Computed values

PBEsol at r2SCAN's lattice predicts that the N_i defect in monoclinic IGZO (space group P2/m) (ordered rows of Ga and Zn, defect charge +2, C1 point symmetry) (remark: further local modes may be missing) has a mean separation of the defect's nitrogen atom from 2 neighbouring oxygen atoms of 1.353 Å.
PBEsol ΔSCF on r2SCAN+rVV10 geometries predicts that a C atom (bonded to 3 H and Al; one of 2 alike) of intact adsorbed AlMe2Cl on α-cristobalite SiO2(101) at a surface fluorine coverage of 4.9 nm⁻² (at a coverage of 0.61/nm²) (remark: not checked against measurements) has a C 1s core-electron binding energy shift (ΔCEBE) relative to C attached to 3 H and Al in an isolated (CH3)2AlCl molecule of -0.84 eV.